Sc2NbO5 (Pmmn)
functional: r2SCAN meta-GGA
heat of formation: -3.27 eV per atom

HfNbNi2 (R-3m), no spin
functional: r2SCAN meta-GGA
heat of formation: -0.28 eV per atom

MnRhO2(SeO3) (Pna21)
functional: r2SCAN+U+rVV10
heat of formation: -1.26 eV per atom

AuTaO4 (Pbcm)
functional: r2SCAN meta-GGA
heat of formation: -1.77 eV per atom

Ga3Br5 (Cm)
functional: r2SCAN+rVV10
heat of formation: -0.76 eV per atom

Y2VTe5 (Pbam)
functional: r2SCAN+rVV10
heat of formation: -1.13 eV per atom

Ba2Zn4Mn2As2Te5 (I-4m2)
functional: r2SCAN+rVV10
heat of formation: -0.86 eV per atom

Fe2AlSn (P4/nmm)
functional: r2SCAN meta-GGA
heat of formation: -0.09 eV per atom